Calculated properties

Compound; Case; Theory; Remark; Result
(101)-oriented α-cristobalite SiO2 with a single-silanol surface concentration of 4.9 × 10¹⁴ cm⁻²; "Ir atom (in C8H12Ir; bonded to 4 C, and to 2 O of the surface) of the adsorbed product of the step O-H* + Ir(EtCp)(cod) → O-Ir(cod)* + EtCpH (cod = 1,5-cyclooctadiene), adsorbed at a surface density of 0.61 × 10¹⁴ per cm²"; PBEsol ΔSCF on r²SCAN+rVV10 geometries; "not checked against measurements; the product may have lower forms; less sure for a transition metal in a compound"; core-level Ir 4f7/2 binding-energy shift (relative to Ir bonded to 9 C in gaseous Ir(EtCp)(cod)) 0.17 eV
hydroxylated α-Al2O3(0001), with 15.3 bridging OH per nm²; "Ir atom (in C10H14IrO4; bonded to 3 O, and to 3 O of the surface) of the adsorbed product of the step O-H* + Ir(acac)3 → O-Ir(acac)2* + Hacac, coverage 0.73 per nm²"; PBEsol ΔSCF on r²SCAN+rVV10 geometries; "not checked against measurements; the product may have lower forms; less sure for a transition metal in a compound"; core-level Ir 4f7/2 binding-energy shift (relative to Ir bonded to 6 O in gaseous Ir(acac)3) -0.86 eV